First-principles data

formula & case & functional & remark & result \\
\hline
amorphous InGaZnO4 & O atom (neighbours Ga at 1.86 Å (which has 4 O), Ga at 1.90 Å (4 O), Ga at 2.00 Å (5 O)), defect-free, quenched sample 4, 1 eV broadening, energy scale calibrated to ZnO's measured peak & r²SCAN with a full core hole & such values missed their lab check; a learned potential made the glass & photon energy at which the O K-edge absorption cross section first reaches 0.25 Mb 532.69 eV; O K-edge absorption centroid position in the 528–548 eV window 538.90 eV; O K-edge XAS peak position (1st of 2 peaks) 535.2 eV; photon energy of O K-edge absorption peak 2 of 2 537.5 eV \\
a-InGaZnO (In:Ga:Zn = 10:1:1) & O atom (neighbours In at 2.08 Å (which has 5 O), In at 2.20 Å (5 O), In at 2.27 Å (6 O)), pristine structure from quench run 1, 1 eV line broadening, absolute energy scale set by the measured peak of ZnO & LAK with a full core hole on r²SCAN geometries & such values missed their lab check; a learned potential made the glass & photon energy at which the O K-edge absorption cross section first reaches 0.25 Mb 530.97 eV; O K-edge absorption centroid position in the 528–548 eV window 537.98 eV; O K-edge XAS peak position (1st of 4 peaks) 532.9 eV; photon energy of O K-edge absorption peak 2 of 4 537.9 eV; O K-edge photoabsorption peak location (no. 3 of 4) 543.5 eV; location of the 4th of 4 maxima in the O K-edge absorption cross-section 546.5 eV \\
amorphous In-Ga-Zn oxide (In:Ga:Zn = 2:1:1) & O atom (neighbours In at 2.15 Å (which has 5 O), In at 2.17 Å (6 O), In at 2.18 Å (6 O), In at 2.45 Å (6 O)), defect-free, quenched sample 4, 1 eV broadening, energy scale calibrated to ZnO's measured peak & r²SCAN with a full core hole & such values missed their lab check; a learned potential made the glass & photon energy at which the O K-edge absorption cross section first reaches 0.25 Mb 531.47 eV; O K-edge absorption centroid position in the 528–548 eV window 538.42 eV; O K-edge XAS peak position (1st of 3 peaks) 533.0 eV; photon energy of O K-edge absorption peak 2 of 3 538.3 eV; O K-edge photoabsorption peak location (no. 3 of 3) 543.1 eV \\
a-InGaZnO (In:Ga:Zn = 2:1:2) & mean spectrum of 8 random O atoms, pristine structure from quench run 2, 1 eV line broadening, absolute energy scale set by the measured peak of ZnO & r²SCAN with half a core hole & such values missed their lab check; a learned potential made the glass & photon energy at which the O K-edge absorption cross section first reaches 0.25 Mb 531.56 eV; O K-edge absorption centroid position in the 528–548 eV window 538.64 eV; O K-edge XAS peak position (1st of 3 peaks) 534.1 eV; photon energy of O K-edge absorption peak 2 of 3 537.0 eV; O K-edge photoabsorption peak location (no. 3 of 3) 539.7 eV \\